Simulation summary

TiPt3S3Te4Se (Cm, no. 8); rev-vdW-DF2; N(E) within ~0.4 eV of E_F: 0.320 states/eV per atom; TiPt3S3Se5–TiPt3S3Te5 mixing energy (Cm endmembers as reference): 4.066 meV per atom
Mg-Zr-Rh compound MgZrRh (Pnma, no. 62), (010) surface plane, 9.4 Å slab; PBEsol; N(E) within ~0.2 eV of E_F: 0.625 states/eV per atom
lanthanum titanium aluminum sulfide La3TiAlS7 (P6_3, no. 173), Cl_S (site 3 of 3), 1-in-14 replacement; PBEsol; ΔE_sub: 0.08 eV
VWAsP (Pmn21), (010) surface, 5.7 Å film; r2SCAN; mean NN distance: 2.450 Å; slab thickness between the outermost nuclei: 4.879 Å; shortest nearest-neighbor distance: 2.348 Å
TiPt2SSe5 (P3m1), neutral Se vacancy (site 2 of 5), 36-atom cell; optPBE-vdW; N(E) within ~0.4 eV of E_F: 0.312 states/eV per atom
Pt-Pd compound Pt4Pd3 (Immm, no. 71), (100) surface plane, 6.9 Å slab; LDA (remark: doubtful: it includes the strain energy of another functional's geometry); surface energy per unit area: 2.55 J/m2
strontium palladium fluoride SrPdF6 (R-3, no. 148), neutral V_Pd, 32-atom simulation cell, with respect to the elemental phases; PBEsol; defect formation enthalpy ΔH_f: 10.50 eV
aluminum monophosphide (AlP) (P4_2/mnm, no. 136), (001) surface plane, 3.9 Å slab; HSE06; ionization energy: 6.47 eV